Crystal, Case, Method, Remark, Result
Ga-doped polar orthorhombic ZrO2 (Pca2₁) with Ga on 6.25% of cation sites and charge-compensating vacancies on 1.56% of O sites, "(111) layer under equibiaxial strain of -1%, one Zr30Ga2O63 special quasi-random cell, domain-wall-free switching with interchange of spacer and polar sublayers", r2SCAN+rVV10, the polar phase is strongly distorted, V‡ per cation site 33.79 Å^3; calculated energy band gap (at the transition state) 4.04 eV
non-crystalline In–Ga–Zn oxide with [In]:[Ga]:[Zn] = 1:4:1, "O atom (of a hydroxyl; neighbours Ga at 1.85 Å (which has 4 O), In at 2.22 Å (6 O); H at 0.969 Å; 0.97 Å from the defect) at interstitial H (charge +1; as a hydroxyl; nearest metals Ga at 2.5 Å, In at 2.7 Å, Ga at 2.8 Å, In at 3.1 Å and Ga at 3.2 Å), convolved with a 1 eV broadening function, energies calibrated on the observed peak of ZnO", LAK with a full core hole on r2SCAN geometries, not checked against measurements; a learned potential made the glass, σ_peak of the O K-edge absorption (single peak) 1.44 Mb